[PBE0-D3(BJ)//ωB97X-D3(BJ)] gaseous B(SiCl3)Cl2, name: dichloro(trichlorosilyl)borane (remark: not checked against measurements): IE_v = 10.43 eV, adiabatic ionization energy (AIE) = 9.72 eV, VEA = 1.19 eV, AEA = 1.69 eV, vertical detachment energy of the anion = 2.17 eV
[detailed balance with unit sticking on optB88-vdW//rev-vdW-DF2] Ni(iPr-dad)2 adsorbed on Si-terminated NiSi2(111), iPr-dad: 1,4-diisopropyl-1,4-diazabutadiene (remark: the same calculation in rev-vdW-DF2 missed its lab check on binding energies): log10 k_des (s⁻¹) at 200 °C = 3.6, log10 k_des (s⁻¹) at 300 °C = 6.2, log10 k_des (s⁻¹) at 400 °C = 8.0